Computed values

- tetragonal (P42/nmc) phase of HfO2 doped with Nd on 18.8% of cation sites, with 4.69% of the O sites vacant for charge compensation, stress-free, one quasi-random Hf26Nd6O61 cell: r2SCAN+rVV10 (remark: not checked against measurements; the tetragonal cell is distorted, and is tetragonal only on average; nearer to cubic than to tetragonal) ε∞ (mean) 4.64
- CsCl-type IrAl(110) + 7.9 O/nm² (random deposition, annealed), mean of 2 samples, 101 Å² surface cell: PBEsol + SOC + Boltzmann transport (remark: the same calculation in r2SCAN missed its lab check on pure metals; a wider cell would probably scatter more) drift-momentum loss fraction 1 − p on electron scattering (specular = 0) 0.408, Δρ·d per surface, thick-film limit, averaged over current directions 17.71 μΩ cm nm, surface-scattering contribution to the resistivity–thickness product per surface, thick-film limit, current along [001] 14.48 μΩ cm nm, surface-scattering contribution to the resistivity–thickness product per surface, thick-film limit, current along [1-10] 20.82 μΩ cm nm